Crystal  Space group  Method  Result
intermetallic Na3Sr2YbBi3  #38  r2SCAN+rVV10  nearest-neighbour Na–Bi distance 3.11 Å; nearest-neighbour Yb–Bi distance 3.32 Å; nearest-neighbour Sr–Bi distance 3.50 Å
intermetallic VMnNi2  #139  r2SCAN  nearest-neighbour Ni–Ni distance 2.54 Å; nearest-neighbour V–Mn distance 2.54 Å